Crystal	Space group	Theory	Formation enthalpy [eV atom⁻¹]
BaPtTe	I4<sub>1</sub>md, tetragonal	HSE06 hybrid DFT	-1.34